Simulation summary

W(110) (clean surface), HfCl4 adsorbed on a full inhibitor layer of p-toluidine (bound by toluidine → C7H8N* + ½ H2; 2.0 per nm²), 1.48 nm² cell, gas at 10 Pa; transition-state theory on r2SCAN+rVV10 (remark: not checked against measurements; with estimated vibrations); log10 of the equilibrium fractional coverage by the intact molecule, ignoring reactions (250 °C): -1.4
bare Mo(110), MoO2Cl2 adsorbed on a full inhibitor layer of methoxytrimethylsilane (bound by SiMe3(OMe) → SiC4H11O* + ½ H2; 2.6 per nm²), less one molecule per cell,, 1.54 nm² cell, gas at 10 Pa; transition-state theory on optB88-vdW//r2SCAN+rVV10 (remark: not checked against measurements; with estimated vibrations); log10 of the equilibrium fractional coverage by the intact molecule, ignoring reactions (400 °C): 0.0
amorphous SiO2 with 4.1 OH/nm², tetrakis(tert-butoxo)hafnium adsorbed on a full inhibitor layer of acetic acid (bound by AcOH + OH* → C2H3O2* + H2O; 3.4 per nm²), 1.45 nm² cell, gas at 10 Pa; transition-state theory on ωB97M-V//r2SCAN+rVV10 (remark: not checked against measurements; one patch of a glass that a learned potential made; the slab has a lower form; with estimated vibrations); log10 of the equilibrium fractional coverage by the intact molecule, ignoring reactions (250 °C): -6.3
hydroxylated m-ZrO2(-111) with 4.5 bridging OH/nm², dicarbonyl(cyclopentadienyl)(ethyl)ruthenium adsorbed, 1.33 nm² cell, gas at 10 Pa; transition-state theory on optB88-vdW//r2SCAN+rVV10 (remark: not checked against measurements); log10 of the equilibrium fractional coverage by the intact molecule, ignoring reactions (250 °C): -6.5
non-crystalline Si3N4 with 4.3 surface NH2 and 4.3 surface NH per square nanometer, MoO2Cl2 adsorbed on a full inhibitor layer of butylamine (bound by BuNH2 → C4H11N*; 1.7 per nm²), 1.16 nm² cell, gas at 10 Pa; transition-state theory on r2SCAN+rVV10 (remark: not checked against measurements; one patch of a glass that a learned potential made; the slab has a lower form; with estimated vibrations); log10 of the equilibrium fractional coverage by the intact molecule, ignoring reactions (400 °C): -0.2
clean (100) surface of TiN, (benzene)(1,3-cyclohexadiene)ruthenium adsorbed on a full inhibitor layer of acetylacetone (enol) (bound by Hacac → C5H7O2* + ½ H2; 3.4 per nm²), less one molecule per cell,, 1.78 nm² cell, gas at 10 Pa; transition-state theory on optB88-vdW//r2SCAN+rVV10 (remark: not checked against measurements; its electronic state is in doubt; with estimated vibrations); log10 of the equilibrium fractional coverage by the intact molecule, ignoring reactions (250 °C): -7.6
Co(0001) (clean surface), tetrakis(dimethylamido)molybdenum adsorbed, 0.84 nm² cell, gas at 10 Pa; transition-state theory on optB88-vdW//r2SCAN+rVV10 (remark: not checked against measurements; crowded by its periodic images); log10 of the equilibrium fractional coverage by the intact molecule, ignoring reactions (250 °C): 0.0
amorphous Ta2O5 with 4.7 OH/nm², HfCl4 adsorbed on a full inhibitor layer of trimethoxy(propyl)silane (bound by Si(nPr)(OMe)3 + H* → SiC5H13O2* + CH4O; 1.6 per nm²), 1.27 nm² cell, gas at 10 Pa; transition-state theory on optB88-vdW//r2SCAN+rVV10 (remark: not checked against measurements; one patch of a glass that a learned potential made; the slab has a lower form; with estimated vibrations); log10 of the equilibrium fractional coverage by the intact molecule, ignoring reactions (250 °C): 0.0